Computed values

ZrSSe, two-dimensional structure, in-plane ε$_{xx}$ = ε$_{yy}$ = +1% | rSCAN | effective mass of electrons: 0.52 mₑ
β-germanium nitride (P6$_{3}$/m), +3% uniaxial deformation along [0001] | DFT (PBEsol) | effective mass of electrons: 0.23 mₑ
ordered Mg$_{0.25}$Cd$_{0.5}$Zn$_{0.25}$Te (Pm), under 1.5 GPa | DFT (r2SCAN) | effective mass of electrons: 0.13 mₑ
LiAgCl$_{2}$ (P4/mmm) | DFT (PBE) | effective mass of electrons: 0.31 mₑ
sodium indate (NaInO$_{2}$) (R$\bar{3}$m), +2.4% (0001) biaxial strain | GLLB-SC | effective mass of electrons: 0.36 mₑ
lead zirconate (PbZrO$_{3}$) (P4mm) | rVV10 | effective mass of electrons: 0.33 mₑ
Li$_{2}$MnV$_{3}$O$_{8}$ (R3m), -1.5% [0001] uniaxial strain, lateral dimensions fixed | DFT (PBE) (remark: doubtful: the gap is so narrow that the bands may be inverted) | effective mass of electrons: 1.66 mₑ
ordered Sn$_{0.5}$Ge$_{0.5}$S (Cmc2$_{1}$) | rev-vdW-DF2 | effective mass of electrons: 0.30 mₑ
TiSn$_{2}$O$_{6}$ (C2) | DFT (r2SCAN) (remark: doubtful) | effective mass of electrons: 0.89 mₑ
KBiO$_{2}$ (R$\bar{3}$m), under 7.5 GPa | PBE+D3 | effective mass of electrons: 0.33 mₑ
YLuO$_{3}$ (P3m1), -3% (0001) biaxial strain | DFT (PBE) | effective mass of electrons: 0.52 mₑ
ordered PbZr$_{0.5}$Ti$_{0.5}$O$_{3}$ (Pmm2), +0.5% (001) biaxial strain | SCAN (remark: doubtful) | effective mass of electrons: 0.50 mₑ
berlinite aluminum phosphate (P3$_{1}$21), +1.2% shear deformation between [1$\bar{1}$00] and [11$\bar{2}$0] | DFT (PBE) | effective mass of electrons: 0.52 mₑ
Rb$_{2}$CaSnIBr$_{5}$ (Pmmm) | DFT (PBEsol) | effective mass of electrons: 0.20 mₑ
ordered ZnIn$_{1.5}$Al$_{0.5}$O$_{4}$ (R$\bar{3}$m) | DFT (PBE) | effective mass of electrons: 0.22 mₑ
SrMg2N2 (P4mm), -1% uniaxial strain along [100] | AM05 | effective mass of electrons: 0.22 mₑ